crystal & space group & system & method & remark & smallest-magnitude principal value of the ⁷⁵As hyperfine tensor [MHz] & arsenic-75 hyperfine tensor eigenvalue with the middle absolute value [MHz] & arsenic-75 hyperfine tensor eigenvalue with the largest absolute value [MHz] \\
\hline
zinc-blende GaAs & F-43m & O on As's site next to a vacancy of Ga, charge 0, spin 1, about Cs symmetry, nucleus: As with 4 Ga at 2.45 to 2.48 Å, 4.11 Å from the atom with the most spin, mean of 2 alike & hybrid DFT (HSE06) & the isotropic part lacks core polarization; in a test radical the isotropic part was over 25% off the all-electron value & -0.03 & -0.60 & 25.2 \\